First-principles data

| Compound | Symmetry | Method | Longitudinal sound velocity v$_{l}$ (polycrystalline) [km/s] | Polycrystalline transverse sound velocity [km/s] | Elastic-constant Debye temperature T$_{D}$ [K] |
|---|---|---|---|---|---|
| cubic Mg$_{6}$Zn$_{2}$N | Fm$\bar{3}$m, No. 225 | PET-OMat-S (machine-learned potential) | 5.790 | 3.472 | 438.4 |
| monoclinic MgCdZn$_{2}$TeS$_{3}$ | Cm, No. 8 | PBEsol | 4.512 | 2.231 | 260.5 |